Computed values

When Hf<sub>2</sub>Ga (No. 140) (r2SCAN structure) is calculated with PBEsol + Boltzmann transport with a constant mean free path (remark: the same calculation in r2SCAN missed its lab check), the apparent carrier concentration from the magnitude of the mean Hall coefficient at 295 K is 2.57 ×10²² cm⁻³ and the Hall mobility per nanometre of carrier mean free path (T = 295 K) is 2.06 cm²/(V s).
We ran r²SCAN + spin-orbit coupling + Boltzmann transport with a constant mean free path on Ru2P (Pnma) (r2SCAN structure, axes b < a < c) (remark: the same calculation in r2SCAN missed its lab check) and found that its apparent carrier concentration from the magnitude of the mean Hall coefficient at 295 K is 3.39 ×10²² cm⁻³ and its Hall mobility per nanometre of carrier mean free path (T = 295 K) is 0.810 cm²/(V s).
We ran PBEsol + Boltzmann transport with a constant mean free path on Na<sub>2</sub>Li<sub>5</sub>Sn<sub>4</sub> (No. 166) (r2SCAN structure) (remark: the same calculation in r2SCAN missed its lab check; so anisotropic that a polycrystal's value can lie far from the mean) and found that its apparent carrier concentration from the magnitude of the mean Hall coefficient at 295 K is 7.69 ×10²² cm⁻³ and its Hall mobility per nanometre of carrier mean free path (T = 295 K) is 0.221 cm²/(V s).
We ran LAK + Boltzmann transport with a constant mean free path on LaNiZn (No. 189) (r2SCAN structure) (remark: the same calculation in r2SCAN missed its lab check) and found that its apparent carrier concentration from the magnitude of the mean Hall coefficient at 295 K is 15.2 ×10²² cm⁻³ and its Hall mobility per nanometre of carrier mean free path (T = 295 K) is 0.271 cm²/(V s).
We ran HSE06 + Boltzmann transport with a constant mean free path on LaAlSi<sub>2</sub> (No. 164) (r2SCAN structure) (remark: the same calculation in r2SCAN missed its lab check; so anisotropic that a polycrystal's value can lie far from the mean) and found that its apparent carrier concentration from the magnitude of the mean Hall coefficient at 295 K is 0.524 ×10²² cm⁻³ and its Hall mobility per nanometre of carrier mean free path (T = 295 K) is 4.72 cm²/(V s).
When LiPdH (P4/mmm) (r2SCAN structure) is calculated with HSE06 + Boltzmann transport with a constant mean free path (remark: the same calculation in r2SCAN missed its lab check), the apparent carrier concentration from the magnitude of the mean Hall coefficient at 295 K is 5.65 ×10²² cm⁻³ and the Hall mobility per nanometre of carrier mean free path (T = 295 K) is 0.718 cm²/(V s).
When α-pentatantalum trisilicide (No. 140) (r2SCAN structure) is calculated with PBEsol + Boltzmann transport with a constant mean free path (remark: the same calculation in r2SCAN missed its lab check), the apparent carrier concentration from the magnitude of the mean Hall coefficient at 295 K is 1.36 ×10²² cm⁻³ and the Hall mobility per nanometre of carrier mean free path (T = 295 K) is 2.67 cm²/(V s).
We ran HSE06 + Boltzmann transport with a constant mean free path on KRh2P2 (I4/mmm) (r2SCAN structure) (remark: the same calculation in r2SCAN missed its lab check; so anisotropic that a polycrystal's value can lie far from the mean) and found that its apparent carrier concentration from the magnitude of the mean Hall coefficient at 295 K is 1.03 ×10²² cm⁻³ and its Hall mobility per nanometre of carrier mean free path (T = 295 K) is 2.41 cm²/(V s).
When Nb<sub>5</sub>Ge<sub>3</sub>B (No. 193) (r2SCAN structure) is calculated with PBEsol + Boltzmann transport with a constant mean free path (remark: the same calculation in r2SCAN missed its lab check), the apparent carrier concentration from the magnitude of the mean Hall coefficient at 295 K is 20.9 ×10²² cm⁻³ and the Hall mobility per nanometre of carrier mean free path (T = 295 K) is 0.188 cm²/(V s).
We ran PBEsol + Boltzmann transport with a constant mean free path on Ba<sub>2</sub>PdP<sub>3</sub> (No. 14) (r2SCAN structure, axes a < b < c) (remark: the same calculation in r2SCAN missed its lab check; without dispersion, so weakly bound layers or chains may lie too far apart; so anisotropic that a polycrystal's value can lie far from the mean) and found that its apparent carrier concentration from the magnitude of the mean Hall coefficient at 295 K is 5.18 ×10²² cm⁻³ and its Hall mobility per nanometre of carrier mean free path (T = 295 K) is 0.257 cm²/(V s).
We ran PBEsol + Boltzmann transport with a constant mean free path on α-strontium disilicide (r2SCAN structure) (remark: the same calculation in r2SCAN missed its lab check; it has a gap, or nearly one, in some functional, so may be no metal) and found that its apparent carrier concentration from the magnitude of the mean Hall coefficient at 295 K is 0.130 ×10²² cm⁻³ and its Hall mobility per nanometre of carrier mean free path (T = 295 K) is 5.70 cm²/(V s).
When LuHCl (No. 166) (r2SCAN structure) is calculated with LAK + Boltzmann transport with a constant mean free path (remark: the same calculation in r2SCAN missed its lab check; without dispersion, so weakly bound layers or chains may lie too far apart; so anisotropic that a polycrystal's value can lie far from the mean), the apparent carrier concentration from the magnitude of the mean Hall coefficient at 295 K is 0.0875 ×10²² cm⁻³ and the Hall mobility per nanometre of carrier mean free path (T = 295 K) is 8.02 cm²/(V s).
When Zr2PbC (P63/mmc) (r2SCAN structure) is calculated with LAK + Boltzmann transport with a constant mean free path (remark: the same calculation in r2SCAN missed its lab check; so anisotropic that a polycrystal's value can lie far from the mean), the apparent carrier concentration from the magnitude of the mean Hall coefficient at 295 K is 2.38 ×10²² cm⁻³ and the Hall mobility per nanometre of carrier mean free path (T = 295 K) is 1.89 cm²/(V s).
We ran PBEsol + Boltzmann transport with a constant mean free path on AgBiO3 (R-3) (r2SCAN structure) (remark: the same calculation in r2SCAN missed its lab check) and found that its apparent carrier concentration from the magnitude of the mean Hall coefficient at 295 K is 0.357 ×10²² cm⁻³ and its Hall mobility per nanometre of carrier mean free path (T = 295 K) is 1.33 cm²/(V s).
We ran r²SCAN + spin-orbit coupling + Boltzmann transport with a constant mean free path on Pd<sub>5</sub>InSe (No. 123) (r2SCAN structure) (remark: the same calculation in r2SCAN missed its lab check) and found that its apparent carrier concentration from the magnitude of the mean Hall coefficient at 295 K is 1.20 ×10²² cm⁻³ and its Hall mobility per nanometre of carrier mean free path (T = 295 K) is 2.72 cm²/(V s).
When TaBe<sub>12</sub> (No. 139) (r2SCAN structure) is calculated with r²SCAN + spin-orbit coupling + Boltzmann transport with a constant mean free path (remark: the same calculation in r2SCAN missed its lab check), the apparent carrier concentration from the magnitude of the mean Hall coefficient at 295 K is 3.35 ×10²² cm⁻³ and the Hall mobility per nanometre of carrier mean free path (T = 295 K) is 1.15 cm²/(V s).